At the transition-state theory on r2SCAN+rVV10 level, the reaction Si-O + NH3 → Si-NH2 + H-O of one molecule with one Si-O bond in CaMgSi2O6 (amorphous) (attack at Si with 4 O nearest neighbors, breaking a typical 1.68 Å bond to O, which has 2 Si and 1 Ca neighbors and bond angles of 89° and 124° with that bond) (remark: not checked against measurements; a learned potential made the glass; other bonds change too; may be several orders of magnitude too high; the search is unsure in glasses with a metal; the highest of 2 saddles; rough, as the saddle's unstable mode wasn't resolved; includes a lasting rearrangement of the glass; no tunnelling or back reaction) shows a log10 of the rate per bond in s⁻¹ (in equilibrium with the gas at 1 bar, 25 °C) of -31.0.